## AlK₃P₂ in C2/c
PBEsol results
m_h* (harmonic average over directions): 1.846 m_0
Hill shear modulus: 4.08 GPa
Young's modulus E in the Hill approximation: 11.24 GPa
ν_VRH: 0.377
longitudinal wave velocity of the polycrystalline aggregate: 3.626 km/s

## NbY₃O₇ in Pnma
PBEsol results
m_h* (harmonic average over directions): 3.132 m_0
Hill shear modulus: 76.88 GPa
Young's modulus E in the Hill approximation: 194.5 GPa
ν_VRH: 0.265
longitudinal wave velocity of the polycrystalline aggregate: 6.624 km/s
measured: NbY3O7 (Fm-3m): Young's modulus 236 GPa

## C₇H₅NS₅ in P-1, -1.5% [100] uniaxial strain
rVV10 results
remark: doubtful
m_h* (harmonic average over directions): 1.622 m_0

## MgAlAsSe in R3m
PBEsol results
m_h* (harmonic average over directions): 0.261 m_0

## Ga₂AlAg₃S₆ in P31c, +1.6% [11-20] uniaxial strain
SG4 results
m_h* (harmonic average over directions): 0.616 m_0

## W₂GaNaO₈ in P-3m1
PBEsol results
remark: doubtful
m_h* (harmonic average over directions): 2.697 m_0

## HgCdPb₂Se₄ in P3m1
optPBE-vdW results
remark: doubtful
m_h* (harmonic average over directions): 0.233 m_0

## Sn₃HfS₇Se in R3m
r²SCAN results
remark: doubtful
m_h* (harmonic average over directions): 1.172 m_0

## SnS₂ (tin(IV) sulfide) in Fd-3m, under +3.6% shear between [001] and [110]
PBEsol results
m_h* (harmonic average over directions): 0.764 m_0
energy relative to the unstrained structure: 3.255 meV/atom
τ: 1.252 GPa

## MoW₃S₇Te in P3m1
GFN1-xTB (tight binding) results
remark: doubtful: it relaxed to a cell whose proportions differ from the given one's by over 8%
m_h* (harmonic average over directions): 1.093 m_0
Hill shear modulus: 38.91 GPa
Young's modulus E in the Hill approximation: 97.55 GPa
C11: 200.7 GPa
C12: 27.59 GPa

## NaNCO in Cm, at the lattice parameters of AgNCO
LDA+U results
remark: doubtful
m_h* (harmonic average over directions): 3.711 m_0

## HgMg4Se2Te3 in R3m, -1.6% uniaxial strain along [11-20]
AM05 results
m_h* (harmonic average over directions): 0.274 m_0